Computed values

| compound | symmetry | case | theory | remark | ΔHf [eV atom⁻¹] | measured |
|---|---|---|---|---|---|---|
| CuPt-ordered In2PAs | R3m | - | LDA | - | -0.21 | - |
| WTiN₂ | P6̄m2 | - | PBE | - | -1.01 | - |
| Ti₅HfC₃N₃ | Cm | - | AM05 | doubtful: it includes the strain energy of another functional's geometry | -1.37 | - |
| Sn₂Cd₃Pt₃ | Pmm2 | - | PBEsol | doubtful: it includes the strain energy of another functional's geometry | -0.07 | - |
| ferruccite (NaBF₄) | Cmcm | - | LDA | doubtful: it includes the strain energy of another functional's geometry | -3.18 | formation enthalpy -1844.7 kJ/mol, or -3.1865 eV/atom (298 K) |
| Cd2HgZnS4 | P3m1 | P3m1 order with 30% unlike pairs | PET-OMAD-S+D3(BJ) (machine-learned potential) | - | -0.58 | - |
| T2-Ta₅B₂Si | - | - | PBEsol | - | -0.71 | - |
| V₂Tl₂FeO₈ | P4bm | - | PBE+U | - | -1.81 | - |